Simulation summary

trigonal Pd-Au-Ga compound PdAu3Ga6 in P3m1, no. 156 was studied in MACE-MPA-0 (machine-learned potential), where its lowest zone-center optical phonon frequency (negative if imaginary) equals 28.07 cm⁻¹.
rhombohedral CH6BF4N3 in R3m, no. 160 was studied in PBEsol+D3(BJ), where its lowest zone-center optical phonon frequency (negative if imaginary) equals 86.17 cm⁻¹.
Within DFT (PBEsol), tetragonal tungsten germanide W3Ge4 in I4/mmm, no. 139 is found to have a lowest zone-center optical phonon frequency (negative if imaginary) of 108.6 cm⁻¹.
Within MACE-MPA-0+D3(BJ) (machine-learned potential), monoclinic C3H3IN2O3 in P21/m, no. 11 (at p = 4.5 GPa) is found to have a lowest zone-center optical phonon frequency (negative if imaginary) of 52.14 cm⁻¹.
Within HSE06 hybrid DFT, cubic V-Mo-Fe compound V2MoFe in Fm-3m, no. 225 is found to have a lowest zone-center optical phonon frequency (negative if imaginary) of 236.6 cm⁻¹.
SrRu2O6 in P63/mcm was studied in MACE-MPA-0 (machine-learned potential), where its lowest zone-center optical phonon frequency (negative if imaginary) equals 43.76 cm⁻¹.
Within DFT (PBEsol), PdAuGa2 in P4/mmm is found to have a lowest zone-center optical phonon frequency (negative if imaginary) of 48.53 cm⁻¹.
Within PET-OMat-S (machine-learned potential), monoclinic hafnium tungsten vanadium carbide HfWV2C4 in C2/m, no. 12 is found to have a lowest zone-center optical phonon frequency (negative if imaginary) of 64.11 cm⁻¹.
Within DFT (PBEsol), tetragonal Sr-Mg-Zn compound SrMg2Zn2 in I4/mmm, no. 139 is found to have a lowest zone-center optical phonon frequency (negative if imaginary) of 97.91 cm⁻¹.
FeNi2Ge in Fm-3m was studied in SevenNet-0 (machine-learned potential), where its lowest zone-center optical phonon frequency (negative if imaginary) equals 113.1 cm⁻¹.
Within MACE-MPA-0 (machine-learned potential), Ba4Al6O12Se in I-43m is found to have a lowest zone-center optical phonon frequency (negative if imaginary) of 64.23 cm⁻¹.
Within SevenNet-l3i5 (machine-learned potential), tetragonal molybdenum platinum silicide MoPt3Si2 in P4/mmm, no. 123 is found to have a lowest zone-center optical phonon frequency (negative if imaginary) of -94.50 cm⁻¹.